Computed values

r2SCAN+rVV10 predicts that a lone Nb ad-atom directly on GaN(10$\bar{1}$0), with no layer in between has a distance to the nearest N atom (at the easiest hop's saddle) of 1.92 Å, a height above the clean surface's outermost atom (at the easiest hop's saddle) of 1.85 Å, a Bader charge (at the easiest hop's saddle) of 0.77 e and a magnitude of its Hirshfeld spin moment (at the easiest hop's saddle) of 2.69 μB.